Calculated properties

According to r2SCAN+rVV10 shifted to the HSE06 gap, Cs3Ho3NpS8 [R-3m] has a refractive index for 589 nm light polarised normal to the c axis of 2.23 and an index of refraction for c-polarized light (589 nm) of 2.09. At the r²SCAN level, SrNbO2N [P4_2/mcm, no. 132] shows a CBM effective mass of 0.40 m0. According to r2SCAN shifted to the HSE06 gap, K3Co2H9 [P6_3/mmc, no. 194] has a refractive index for 589 nm light polarised normal to the c axis of 1.67 and an index of refraction for c-polarized light (589 nm) of 1.79. At the r²SCAN level, YZrRh [P-62m] shows an Im ε_inter at ħω = 3 eV of 15 and an Im ε_inter at ħω = 5 eV of 7.9.